DFT results

VSnNbS6 [R3] | DFT (LDA) | magnetic moment per atom: 0.00 μB/atom
V3PbC [Cmcm], P = 16 GPa | DFT-PBEsol | D(E) averaged from about 0.2 eV below to about 0.2 eV above EF: 0.703 states/eV per atom